First-principles data

1. NbMo2CN2 (P-6m2, hexagonal), neutral carbon self-interstitial, 24-atom cell, chemical potentials of the pure elements: GGA-PBE (remark: doubtful: it includes the strain energy of another functional's geometry) formation energy E_f 6.20 eV
2. InGa2Al2As5 (Cm), neutral As vacancy (next to 4 Ga), 30-atom cell, from the pure elements: rev-vdW-DF2 (remark: doubtful: it includes the strain energy of another functional's geometry) formation energy E_f 2.73 eV
3. TaNbO5 (Pm, monoclinic), neutral niobium-site vacancy, 28-atom cell, chemical potentials of the pure elements: GGA-PBEsol formation energy E_f 15.38 eV
4. TiAl2 (Cmmm), neutral Al vacancy (site 1 of 3), 36-atom cell, Al-rich: SCAN (remark: doubtful: it includes the strain energy of another functional's geometry) formation energy E_f 2.04 eV
5. Ga2TeSe, neutral gallium-site vacancy (next to 1 Ga and 3 Se) in a sheet, 36-atom cell, chemical potentials of the pure elements: GGA-PBE (remark: doubtful: it includes the strain energy of another functional's geometry) formation energy E_f 1.92 eV
6. TaSiC2 (P63mc, hexagonal), neutral carbon-site vacancy (next to 1 Si and 3 Ta), 32-atom cell, chemical potentials of the pure elements: GGA-PBE formation energy E_f 1.00 eV
7. thortveitite-type indium pyrosilicate, neutral silicon-site vacancy, 33-atom cell, chemical potentials of the pure elements: GGA-PBE formation energy E_f 14.92 eV
8. rutile titanium(IV) oxide (P42/mnm, tetragonal), neutral fluorine interstitial, titanium-rich, 24 atoms/cell: GGA-PBEsol formation energy E_f 1.04 eV
9. TaMoS4 (P-6m2), neutral Mo vacancy, 24-atom cell, from the pure elements: LDA (remark: doubtful: it includes the strain energy of another functional's geometry) formation energy E_f 7.00 eV
10. LiAg (P3m1, trigonal), neutral silver-site vacancy (site 2 of 2), silver-rich, 36 atoms/cell: PET-OMat-S (machine-learned potential) formation energy E_f 0.83 eV
11. magnesium metasilicate (MgSiO3) (R3c, rhombohedral), neutral magnesium-site vacancy, 40-atom cell, chemical potentials of the pure elements: PBE+D3(BJ) formation energy E_f 8.51 eV
12. B1 barium monotelluride, neutral hydrogen interstitial, tellurium-rich, 32 atoms/cell: MACE-MPA-0 (machine-learned potential) formation energy E_f 0.70 eV
13. ScHfSi (P63/mmc, hexagonal), neutral scandium-site vacancy, 36-atom cell, chemical potentials of the pure elements: GGA-PBE (remark: doubtful: it includes the strain energy of another functional's geometry) formation energy E_f 1.57 eV
14. dipalladium silicide (Pd2Si) (I4/mmm, tetragonal), neutral silicon antisite on the palladium site, (001) biaxial strain ε = +1.5%, 24-atom cell, Si-rich limit: rev-vdW-DF2 (remark: doubtful: it includes the strain energy of another functional's geometry) formation energy E_f 1.17 eV
15. Ge5Si11 (Pm, monoclinic), neutral germanium-site vacancy (site 4 of 5), silicon-rich, 32 atoms/cell: LDA (remark: doubtful: it includes the strain energy of another functional's geometry) formation energy E_f 3.33 eV
16. HfSnSi2O8 (I-4m2), neutral Si vacancy (site 2 of 2), 36-atom cell, from the pure elements: RPBE (remark: doubtful: it includes the strain energy of another functional's geometry) formation energy E_f 12.98 eV
17. TiGeSi (F222, orthorhombic), neutral titanium-site vacancy (next to 6 Ge and 4 Si), 36-atom cell, chemical potentials of the pure elements: AM05 (remark: doubtful: it includes the strain energy of another functional's geometry) formation energy E_f 3.86 eV
18. Au5Sn (R32), neutral Sn vacancy, 24-atom cell, Sn-rich: GGA-PBE (remark: doubtful) formation energy E_f 1.00 eV
19. CsCu2Br3 (Cmcm, orthorhombic), neutral copper antisite on the bromine site (4-fold site), 24-atom cell, chemical potentials of the pure elements: GGA-PBE formation energy E_f 2.63 eV
20. CdSbSe3, neutral antimony-site vacancy in a sheet, 30-atom cell, chemical potentials of the pure elements: GGA-PBE (remark: doubtful: it includes the strain energy of another functional's geometry) formation energy E_f 1.55 eV
21. Al3AsP2 (P3m1, trigonal), neutral aluminum antisite on the phosphorus site (site 2 of 2), 24-atom cell, chemical potentials of the pure elements: AM05 (remark: doubtful: it includes the strain energy of another functional's geometry) formation energy E_f 4.00 eV
22. molybdenum mononitride (MoN) (P63/mmc, hexagonal), neutral molybdenum-site vacancy (site 1 of 2), molybdenum-rich, 32 atoms/cell: GGA-PBE (remark: doubtful: it includes the strain energy of another functional's geometry) formation energy E_f 0.87 eV
23. Ga2Al3P4As (Cm, monoclinic), neutral gallium antisite on the phosphorus site (site 3 of 4), 30-atom cell, chemical potentials of the pure elements: PET-OMat-S+D3(BJ) (machine-learned potential) formation energy E_f 3.53 eV
24. NaNCO (R3m, rhombohedral), neutral nitrogen-site vacancy, 32-atom cell, chemical potentials of the pure elements: GGA-PBE formation energy E_f 3.41 eV
25. Si4GeC3 (Cm, monoclinic), neutral silicon-site vacancy (site 1 of 4), 32-atom cell, chemical potentials of the pure elements: GGA-PBE (remark: doubtful) formation energy E_f -0.20 eV
26. InAlAsSb (Pmm2, orthorhombic), neutral indium antisite on the aluminum site, 32-atom cell, chemical potentials of the pure elements: GGA-PBE formation energy E_f 0.26 eV
27. Si3Ge2Sn (Imm2), neutral Si vacancy (site 3 of 3), 30-atom cell, from the pure elements: GGA-PBE (remark: doubtful: it includes the strain energy of another functional's geometry) formation energy E_f 0.69 eV
28. Ga2SbAs (P-4m2, tetragonal), neutral antimony antisite on the arsenic site (site 1 of 2), 24-atom cell, chemical potentials of the pure elements: LDA formation energy E_f 0.39 eV
29. Ru3RhAl4 (Im-3m), neutral Al vacancy, 32-atom cell, from the pure elements: PET-OMAD-S (machine-learned potential) formation energy E_f 4.51 eV
30. Sc4In2AlN7 (R3m, rhombohedral), neutral indium antisite on the scandium site (site 2 of 4), 42-atom cell, chemical potentials of the pure elements: GGA-PBEsol (remark: doubtful: it includes the strain energy of another functional's geometry) formation energy E_f 4.73 eV
31. ScGe2SbTe5 (P3m1, trigonal), neutral germanium antisite on the tellurium site (next to 6 Ge), 36-atom cell, chemical potentials of the pure elements: GGA-PBE (remark: doubtful: it includes the strain energy of another functional's geometry) formation energy E_f 1.58 eV
32. Cu2GaAlO4 (P-3m1), neutral Cu-on-Ga antisite, under -1.2% of biaxial strain in the (0001) plane, 32-atom cell, from the pure elements: MACE-MPA-0 (machine-learned potential) formation energy E_f 3.44 eV